DFT results

[GGA-PBEsol] bcc Mo Σ5 (310)[001] symmetrical tilt grain boundary with Ir impurity, area per solute atom of 0.78 nm² (remark: only its sign in r2SCAN was checked against measurements): effect of solute on work of separation, per solute atom, Rice-Wang (positive = cohesion-enhancing, negative = embrittling), without solute rearrangement to other surface sites = -0.24 eV
[r²SCAN] N solute in the Σ19 (331)/[1-10] symmetrical tilt grain boundary of fcc Cu, area per solute atom of 1.11 nm² (remark: only its sign was checked against measurements): effect of solute on work of separation, per solute atom, Rice-Wang (positive = cohesion-enhancing, negative = embrittling), without solute rearrangement to other surface sites = -0.34 eV, W_sep(segregated) − W_sep(clean), as-cleaved solute position = -0.05 J/m^2